At the PBEsol on r2SCAN+rVV10 geometries level, a short-circuited W(110)/Hf₀.₅Zr₀.₅O₂(001)/W(110) capacitor with a polar Pca2_1 film (8 cation planes thick, ordered alloy, bcc W strained to fit the film, abrupt single-domain model, polarization counted from cubic fluorite, with Nb in place of all the outermost cations and 1/2 O added for each outermost cation at its top interface, polarized away from the top interface) (remark: the same calculation in HSE06 missed its lab check) shows an electron Schottky barrier height with polarization pointing away from the interface of 1.48 eV, an electron barrier height for polarization directed toward the interface of 1.64 eV, a Schottky barrier for holes ΦBp (P away from the contact) of 2.58 eV and a hole barrier height for polarization directed toward the interface of 2.43 eV.
At the harmonic transition-state theory on rev-vdW-DF2 level, the reaction CH3NH* → CH3* + NH* on Si-terminated PtSi(011) (axes b < a < c) (remark: this method missed its lab check on barriers) shows a log10(kf/s⁻¹) at 200 °C of -15.2, a log10(kf/s⁻¹) at 300 °C of -10.3 and a log10(kf/s⁻¹) at 400 °C of -6.9.
According to HSE06, Ir on Y's site in cubic Y2O3 [Ia-3] (on the 8a site with 6 O neighbours at a mean 2.28 Å) has a shortest Ir–O separation, defect charge +3 of 1.94 Å, an Ir dopant offset from the lattice site at q = +3 of 0.00 Å, a shortest Ir–O separation, defect charge +2 of 2.00 Å, an Ir dopant offset from the lattice site at q = +2 of 0.00 Å, a shortest Ir–O separation, defect charge +1 of 2.04 Å and an Ir dopant offset from the lattice site at q = +1 of 0.00 Å.
According to transition-state theory on optB88-vdW//r2SCAN+rVV10, the reaction OH* + AcOH → OAc* + H2O (AcOH = acetic acid) on non-crystalline HfO₂ with 6.7 surface OH groups per square nanometer (cell footprint 1.19 nm², gas pressure set to 10 Pa) (remark: r2SCAN+rVV10 missed its lab check on sticking probabilities; one patch of a glass that a learned potential made; with estimated vibrations) has a log10 of the net rate per site in s⁻¹ at 150 °C, ignoring competing reactions of 4.5, a log10 of the net rate per site in s⁻¹ at 250 °C, ignoring competing reactions of 4.5, a log10 of the net rate per site in s⁻¹ at 350 °C, ignoring competing reactions of 4.4 and a log10 of the net rate per site in s⁻¹ at 450 °C, ignoring competing reactions of 4.4.
At the PBEsol + Boltzmann transport with a constant relaxation time level, Mg3In [P63/mmc] (r2SCAN structure) (remark: the same calculation in r2SCAN missed its lab check on Hall coefficients for a constant mean free path; the mean Hall coefficient's sign depends on the scattering that is assumed) shows an ordinary Hall effect (OHE) coefficient in a weak a-axis magnetic field at 295 K (negative for electrons) of -0.310 ×10⁻¹⁰ m³/C, a low-field ordinary Hall coeff. (295 K, B ∥ c, n-type negative) of -1.12 ×10⁻¹⁰ m³/C and a direction-averaged ordinary low-field Hall coefficient RH at 295 K (negative for electrons) of -0.581 ×10⁻¹⁰ m³/C.
According to r2SCAN+rVV10, Si:HfO₂, tetragonal P42/nmc, 12.5% cation-site substitution, dopants ordered into adjacent cation planes in turn perpendicular to the polar-phase c axis (Hf₂₈Si₄O₆₄ cell at its equilibrium lattice parameters) (remark: this method missed its lab check; the tetragonal cell is distorted, and is tetragonal only on average) has an energy relative to the antipolar Pbca phase of -135.3 meV per formula unit.
At the rev-vdW-DF2 level, Cu_Sc in ScSi(010) (Sc termination, depth 2.6 Å) (axes c < a < b) (remark: this method missed its lab check on pure metals) shows a Cu_Sc defect formation energy with chemical potentials from solid Cu and solid Sc of 2.66 eV.
At the ωB97M-V//ωB97X-D3(BJ) level, the TaBr + Cl channel of gas-phase TaClBr dissociation (remark: not checked against measurements; includes a large, rough spin-orbit shift; a ground state's spin is unsure) shows a BDE(0 K) of 4.95 eV.
According to LAK on r2SCAN geometries, an O atom (bonded to 2 In and 1 Ga; 3.60 Å from the defect) at an O vacancy (charge 0; the missing O was bonded to 1 In and 2 Ga; nearest metals Ga at 1.5 Å, Ga at 1.5 Å, In at 2.3 Å, Ga at 2.7 Å and Ga at 3.5 Å) in amorphous phase of In-Ga-Zn-O with 2:3:1 cation stoichiometry (remark: such values missed their lab check; a learned potential made the glass) has a C_Q (e²qQ/h) of ¹⁷O of 4.89 MHz.
According to r2SCAN ΔSCF on r2SCAN+rVV10 geometries, a surface Ru atom (bonded to H and 9 Ru, and to Si of the adsorbate; 1.2 Å below the adsorbate-free surface's top heavy atom; one of 2 alike) beside reacted SiH3 (split into SiH2 (on O and Ru) and H (on Ru)) on Ru(0001), with a quarter layer of O in hcp hollows (2×2) (coverage 0.99 per nm²) (remark: its lab check passed, but had no case like this; other products may be lower) has a Ru 3d5/2 BE (vs. EF, one-point calibration to experiment) of 279.72 eV, a ΔEB(Ru 3d5/2) relative to the substrate line of -0.28 eV, a ΔBE_initial(Ru 3d5/2) vs. substrate peak of -0.36 eV and a core-hole screening contribution to the Ru 3d5/2 BE shift relative to the substrate signal of 0.08 eV.
According to RPBE//rev-vdW-DF2, the conversion of adsorbed Mo(C₂H₅)F₄ and adsorbed hydrogen into adsorbed MoF₄ and adsorbed C₂H₆ on Mo(110) has an Ea relative to separately adsorbed reactants of 1.11 eV.
At the HSE06 ΔSCF on r2SCAN+rVV10 geometries level, a C atom (in C5H5Mg; bonded to H and 2 C; one of 3 alike) of the adsorbed product of the step N-H* + MgCp2 → N-Mg(C5H5)* + CpH on β-Si3N4(0001) with 6.0 NH2 and 6.0 NH per nm² (coverage 0.67 per nm²) (remark: its lab check passed, but had no case like this; the product may have lower forms) shows a C 1s BE (vs. E_vac of the adsorbate-free surface, one-point calibration to experiment) of 287.67 eV.
According to r2SCAN, a substitutional sulfur atom in Ir (remark: the same calculation in PBEsol missed its lab check) has a lowest principal value of the force dipole tensor (positive when it dilates the crystal) of 5.0 eV, an intermediate eigenvalue of the elastic dipole tensor (positive for lattice expansion) of 5.0 eV and a highest principal component of the elastic dipole tensor, P_max (positive for expansion of the host) of 7.3 eV.
According to r2SCAN + spin-orbit coupling, LaAg2In [Fm-3m] (r2SCAN structure) (remark: the lattice has imaginary phonons at 295 K in one or more functionals) has a Fermi velocity averaged over the Fermi surface of 6.79 ×10⁵ m/s.
At the CCSD(T)//ωB97X-D3(BJ) level, the gas-phase ion-pair formation e⁻ + MoCl(OEt) → Mo(OEt)⁺ + Cl⁻ + e⁻ (remark: not checked against measurements) shows a thermodynamic threshold energy at 0 K of 7.81 eV.
At the PBE0-D3(BJ)/SMD//B3LYP-D4 with no outer waters level, the aqueous conversion of [VO(OH)2(H2O)2] (trigonal bipyramidal, doublet) to [V(OH)4] (tetrahedral, doublet) (H₂O(l) used to balance the equation) (remark: not checked against measurements) shows a standard Gibbs energy change at 25 °C of 8.8 kJ/mol.
At the transition-state theory on r2SCAN+rVV10 level, MoO2Cl2 adsorbed on a full inhibitor layer of butylamine (bound by BuNH2 + OH* → C4H10N* + H2O; 3.6 per nm²) on amorphous Al2O3 with 7.2 OH per nm² (1.11 nm² cell) (remark: not checked against measurements; one patch of a glass that a learned potential made; the slab has a lower form; with estimated vibrations) shows an Arrhenius activation energy Ea,des for desorption of the intact molecule, T = 400 °C of 0.96 eV, a log10 of the frequency factor for molecular desorption in s⁻¹ at 400 °C of 17.8, a common logarithm of k_des in s⁻¹ for the molecularly adsorbed species leaving intact at 250 °C of 8.4, a common logarithm of k_des in s⁻¹ for the molecularly adsorbed species leaving intact at 400 °C of 10.5 and a common logarithm of k_des in s⁻¹ for the molecularly adsorbed species leaving intact at 550 °C of 11.8.
According to HSE06 on r2SCAN geometries, an O atom (bonded to 2 In and 1 Ga; 3.04 Å from the defect) at an O vacancy (charge +2; the missing O was bonded to 3 In and 1 Ga; nearest metals In at 2.1 Å, Ga at 2.1 Å, In at 2.4 Å, In at 2.7 Å and Ga at 3.1 Å) in amorphous ternary oxide containing indium and gallium in a mole ratio of 2 to 1 (remark: such values missed their lab check; a learned potential made the glass) has a C_Q (e²qQ/h) of ¹⁷O of 4.60 MHz.
According to r2SCAN-D4//ωB97X-D3(BJ), the reaction Ir(NH₂)₃(g) + e⁻ → Ir(NH₂)₂(g) + NH₂⁻(g) (remark: not checked against measurements; includes a large, rough spin-orbit shift) has a thermodynamic threshold energy at 0 K of 2.88 eV.
According to PBEsol + Landauer transport, Mn in the core of the Σ13 (510)[001] STGB in FCC Cu (substitutional at Cu site, 1.02 solute atoms/nm²) (remark: the same calculation in r2SCAN missed its lab check on pure metals' clean boundaries; the functionals differ widely on the added resistance; what a magnetic solute adds depends strongly on the functional; may not be converged) has a solute-induced increase in specific grain boundary resistance of 0.030 fΩ m², a RA of 0.142 fΩ m², a ⟨R⟩, average electron reflection probability of 13.8 % and a ballistic Landauer conductance per unit area of 0.9761 ×10¹⁵ S/m².
At the transition-state theory on optB88-vdW//r2SCAN+rVV10 (no better than guessing on published processes) level, the initial uptake of HfCl4 with no inhibitor on clean copper (111) versus OH-terminated amorphous HfO₂ (6.7 OH/nm²) (p_precursor = 10 Pa) (remark: r2SCAN+rVV10 missed its lab check on sticking probabilities; first steps on ideal surfaces, not a film's selectivity; one patch of a glass that a learned potential made; the limits are for a further step that takes 1 s or no time; this approach missed its lab check on selectivity; uptake on HfO2 may be too high) shows a log10 uptake-rate ratio, Cu(111) over HfO₂, at 150 °C (lower bound) of -8.1, a log10 uptake-rate ratio, Cu(111) over HfO₂, at 250 °C (lower bound) of -9.6, a log10 uptake-rate ratio, Cu(111) over HfO₂, at 350 °C (lower bound) of -10.6, an upper bound on log10 of the uptake-rate ratio, Cu(111) to HfO₂, at 150 °C of 0.0, an upper bound on log10 of the uptake-rate ratio, Cu(111) to HfO₂, at 250 °C of 0.0 and an upper bound on log10 of the uptake-rate ratio, Cu(111) to HfO₂, at 350 °C of 0.0.
According to a collision-limit estimate on ωB97M(2)//PBE0-D3(BJ), the gas-phase reaction GaMe3(PMe3) → GaMe3 + PMe3 (remark: not checked against measurements) has a log10 of the upper limit to the high-pressure-limit rate constant (s⁻¹) at 200 °C of 10.0, a log10 of the upper limit to the high-pressure-limit rate constant (s⁻¹) at 300 °C of 11.4 and a log10 of the upper limit to the high-pressure-limit rate constant (s⁻¹) at 400 °C of 12.3.
At the CCSD(T)//ωB97X-D3(BJ) level, the gas-phase dissociative ionization e⁻ + SiMe2(NMe2) → SiMe2 + NMe2⁺ + 2 e⁻ (remark: not checked against measurements; a ground state's spin is unsure; the ion is taken intact, though it has a lower isomer) shows a thermodynamic threshold energy at 0 K of 11.86 eV.
At the r2SCAN-D4//ωB97X-D3(BJ) level, gaseous SeO3 (name: selenium trioxide) (remark: this method's mean absolute error is over its lab check's limit) shows a vertical IE of 12.35 eV and an adiabatic electron affinity of 3.29 eV.
At the ωB97M-V/C-PCM//B3LYP-D4 with no outer waters and a literature proton hydration energy level, the formation of neutral [GaCl₂(OH)(H₂O)₂] plus H₂O and H⁺ from the [GaCl₂(H₂O)₄]⁺ cation in water (remark: the same calculation in ωB97M-V/SMD missed its lab check) shows a pKa value at 25 °C of -2.5.
At the optB88-vdW//rev-vdW-DF2 level, PH* → H* + P* on Ni/Si-terminated NiSi(111) (remark: not checked against measurements) shows a reaction energy at infinite separation of the adsorbed species of -0.91 eV.
At the r2SCAN + Boltzmann transport with a constant mean free path level, YPb₃ [Pm-3m] (r²SCAN geometry) (remark: not checked against measurements) shows a transverse orbital magnetoresistance ratio averaged over three axes for field times mean free path of 100 T nm of 3.0 %, a transverse orbital magnetoresistance ratio averaged over three axes for field times mean free path of 1000 T nm of 53 %, a longitudinal orbital MR (three-axis average, field × mean free path = 100 T nm) of 2.1 % and a longitudinal orbital MR (three-axis average, field × mean free path = 1000 T nm) of 30 %.
At the harmonic transition-state theory on RPBE//rev-vdW-DF2 level, the bond scission step SiClOCH(CH₂N(CH₃)₂)(CH₃)* → SiOCH(CH₂N(CH₃)₂)(CH₃)* + Cl* on the Si termination of NiSi₂(111) shows a log10(kf/s⁻¹) at 200 °C of 10.9, a log10(kf/s⁻¹) at 300 °C of 11.3, a log10(kf/s⁻¹) at 400 °C of 11.6 and a log10 of the site-normalized backward rate constant in s⁻¹ at unit coverages, 300 °C of 9.0.
According to r2SCAN ΔSCF on r2SCAN+rVV10 geometries, a C atom (in C4H10Al; bonded to 2 H, C and Al; C-C 1.54 Å, C-Al 2.01 Å) of reacted AlEt3 (split into C4H10Al (on O) and C2H5 (on Ga)) on amorphous InGaZnO4 with 6.9 OH per nm² (coverage 0.86 per nm²) (remark: its lab check passed, but had no case like this; one small patch, and a learned potential made the glass; the surface is metastable, as it has a lower form; other products may be lower) has a C 1s BE (vs. E_vac of the adsorbate-free surface, one-point calibration to experiment) of 288.38 eV.
At the HSE06 + transition-state theory with r2SCAN prefactors level, interstitial hydrogen in amorphous indium gallium zinc oxide (In:Ga:Zn = 1:1:2) (structure 7, 162 atoms per cell) (remark: a learned potential made the glass; the activation energy is too high, to judge by measurements; corrected for the glass's own relaxation) shows a log₁₀ Dq (cm² s⁻¹), q = +1, at 100 °C of -18.4, a log₁₀ Dq (cm² s⁻¹), q = +1, at 200 °C of -14.7, a log₁₀ Dq (cm² s⁻¹), q = +1, at 300 °C of -12.3 and a log₁₀ Dq (cm² s⁻¹), q = +1, at 400 °C of -10.6.
At the r2SCAN+rVV10 level, the reaction Al(CH3)3(g) + NH2* → NH(Al(CH3)2)* + CH4(g) (exchange with a surface group; the two bonds swap partners) at a surface Ga atom on GaN (10-10) surface, otherwise clean (neighbouring N atom carrying H, lateral cell area 1.32 nm²) shows a Bader charge on the reacting N atom in the transition state of -1.60 e, a Bader charge on the reacting H atom in the transition state of 0.34 e, a Bader charge on the reacting Al atom in the transition state of 2.42 e and a Bader charge on the reacting C atom in the transition state of -0.55 e.
According to rev-vdW-DF2, VO₃ [C2/m] (remark: not checked against measurements; has imaginary modes; open d shells are described poorly without a U) has a heat of formation of -2.07 eV/atom.